Computed values

SrNi6P2 (P4/mmm, #123), neutral Ni-on-P antisite, 36-site supercell, all Δμ = 0 relative to the elemental phases / r²SCAN+rVV10 (remark: doubtful: it includes the strain energy of another functional's geometry) / defect formation enthalpy ΔH_f 2.64 eV
La3Co2Sn7 (P2/m, #10), neutral O at an interstitial site, 24-site supercell, all Δμ = 0 relative to the elemental phases / DFT-LDA (remark: doubtful: it includes the strain energy of another functional's geometry) / defect formation enthalpy ΔH_f -3.83 eV
Ti3S5Te (P3m1, #156), neutral O at an interstitial site, 36-site supercell, all Δμ = 0 relative to the elemental phases / GGA-PBEsol (remark: doubtful: it includes the strain energy of another functional's geometry) / defect formation enthalpy ΔH_f -0.94 eV
Cd5ZnSe6 (P1), neutral Se vacancy (site 4 of 6), 24-atom cell, from the pure elements / SCAN+rVV10 (remark: doubtful: it includes the strain energy of another functional's geometry) / defect formation enthalpy ΔH_f 3.14 eV
KLiBr2 (Cmcm, #63), neutral Li vacancy, 32-site supercell, all Δμ = 0 relative to the elemental phases / GGA-PBEsol / defect formation enthalpy ΔH_f 4.15 eV
RuAsO4 (I41md), neutral As vacancy, 24-atom cell, from the pure elements / r²SCAN+rVV10 (remark: doubtful: it includes the strain energy of another functional's geometry) / defect formation enthalpy ΔH_f 3.22 eV
TaPt7 (C2/m, #12), neutral O at an interstitial site, supercell size: 32 atoms, chemical potential limit: Ta-rich / MACE-MPA-0 (machine-learned potential) / defect formation enthalpy ΔH_f 0.90 eV
TiMo7 (P4/mmm, #123), neutral Ti vacancy, supercell size: 32 atoms, chemical potential limit: Mo-rich / GGA-PBEsol / defect formation enthalpy ΔH_f 3.47 eV
Fe3Co2Pt3Ni4 (Pm, #6), neutral Ni vacancy (next to 2 Co, 4 Fe and 6 Ni), 24-site supercell, all Δμ = 0 relative to the elemental phases / DFT-LDA (remark: doubtful: it includes the strain energy of another functional's geometry) / defect formation enthalpy ΔH_f 2.50 eV
La2Rh3Ge (R-3m), neutral B interstitial, 24-atom cell, from the pure elements / r²SCAN+SOC (remark: doubtful: it includes the strain energy of another functional's geometry) / defect formation enthalpy ΔH_f 1.80 eV
Ir2CoGa4 (R-3m, #166), neutral Ir-on-Ga antisite (11-fold site), 28-site supercell, all Δμ = 0 relative to the elemental phases / PET-OMat-S (machine-learned potential) / defect formation enthalpy ΔH_f 1.37 eV
CrCo4Ga3 (P4/mmm, #123), neutral Co-on-Cr antisite, 32-site supercell, all Δμ = 0 relative to the elemental phases / GGA-PBEsol / defect formation enthalpy ΔH_f 0.36 eV
LaYAuSi3 (Fmmm, #69), neutral Y vacancy, 24-site supercell, all Δμ = 0 relative to the elemental phases / PET-MAD-S 1.6 (machine-learned potential) / defect formation enthalpy ΔH_f 3.28 eV
Sc6IrAg5 (C2/m, #12), neutral Ir-on-Ag antisite (site 2 of 3), 36-site supercell, all Δμ = 0 relative to the elemental phases / optPBE-vdW (remark: doubtful: it includes the strain energy of another functional's geometry) / defect formation enthalpy ΔH_f -1.76 eV
Sr2PtPd3Si4 (C222, #21), neutral N at an interstitial site, 30-site supercell, all Δμ = 0 relative to the elemental phases / MACE-MPA-0 (machine-learned potential) / defect formation enthalpy ΔH_f -0.23 eV
InAl4P5 (I-4m2, #119), neutral In vacancy, 50-site supercell, all Δμ = 0 relative to the elemental phases / PET-OMat-S (machine-learned potential) / defect formation enthalpy ΔH_f 3.73 eV
Y5ScAl4 (P4/mmm), neutral Y-on-Al antisite (site 2 of 2), 40-atom cell, from the pure elements / DFT-LDA (remark: doubtful: it includes the strain energy of another functional's geometry) / defect formation enthalpy ΔH_f 0.95 eV
Sr2PtZn3Ga4 (P-4m2, #115), neutral Ga vacancy (site 1 of 3), 30-site supercell, all Δμ = 0 relative to the elemental phases / DFT-LDA (remark: doubtful: it includes the strain energy of another functional's geometry) / defect formation enthalpy ΔH_f 1.25 eV
Bi2FeAlO6 (R-3, #148), neutral Bi vacancy, 40-site supercell, all Δμ = 0 relative to the elemental phases / r²SCAN+rVV10 (remark: not the ground state) / defect formation enthalpy ΔH_f 4.79 eV
hexagonal Laves phase Be2W, neutral Be vacancy (site 1 of 2), supercell size: 36 atoms, chemical potential limit: W-rich / rSCAN (remark: doubtful: it includes the strain energy of another functional's geometry) / defect formation enthalpy ΔH_f 2.52 eV
NiAu2Zn (P4/mmm, #123), neutral Au vacancy, 32-site supercell, all Δμ = 0 relative to the elemental phases / GGA-PBEsol / defect formation enthalpy ΔH_f 1.26 eV
In2Al2AsSb3 (P3m1), neutral As-on-Sb antisite (site 1 of 3), 32-atom cell, from the pure elements / GGA-PBEsol / defect formation enthalpy ΔH_f -0.27 eV
Zr5Pb3O (P63/mcm, #193), neutral Zr vacancy (17-fold site), 36-site supercell, all Δμ = 0 relative to the elemental phases / WC (remark: doubtful: it includes the strain energy of another functional's geometry) / defect formation enthalpy ΔH_f 1.52 eV
Fe4PtNi3 (P4/mmm, #123), neutral Fe vacancy, 32-site supercell, all Δμ = 0 relative to the elemental phases / r²SCAN / defect formation enthalpy ΔH_f 1.84 eV
In4PAsSb2 (P-4m2, #115), neutral As-on-P antisite, 32-site supercell, all Δμ = 0 relative to the elemental phases / PBEsol+D3 (remark: doubtful: it includes the strain energy of another functional's geometry) / defect formation enthalpy ΔH_f -0.17 eV
GaAlSe3, neutral Al vacancy in a sheet, 60-site supercell, all Δμ = 0 relative to the elemental phases / MACE-MPA-0 (machine-learned potential) / defect formation enthalpy ΔH_f 3.28 eV
Sc7NiI12 (R-3, #148), neutral native I interstitial, 40-site supercell, all Δμ = 0 relative to the elemental phases / BLYP (remark: doubtful: it includes the strain energy of another functional's geometry) / defect formation enthalpy ΔH_f 1.05 eV
Cs2RhF4Cl2 (I4/mmm), neutral Cl interstitial, 36-atom cell, from the pure elements / MS1 (remark: doubtful: it includes the strain energy of another functional's geometry) / defect formation enthalpy ΔH_f 1.30 eV
grattarolaite (Fe3PO7), neutral O vacancy (3-fold site), 33-site supercell, all Δμ = 0 relative to the elemental phases / GGA-PBEsol (remark: not the ground state) / defect formation enthalpy ΔH_f 2.65 eV
Cd3Zn2SSe4 (Cm), neutral Se vacancy (next to 3 Cd and 1 Zn), 30-atom cell, from the pure elements / r²SCAN / defect formation enthalpy ΔH_f 2.71 eV
Ge5S2Se2Te (Cm, #8), neutral Se vacancy (site 2 of 2), 30-site supercell, all Δμ = 0 relative to the elemental phases / HSE (remark: doubtful: it includes the strain energy of another functional's geometry) / defect formation enthalpy ΔH_f 1.79 eV
Zr5Ti3N8 (P2/m), neutral Ti vacancy (site 3 of 3), 32-atom cell, from the pure elements / HSE (remark: doubtful: it includes the strain energy of another functional's geometry) / defect formation enthalpy ΔH_f 3.28 eV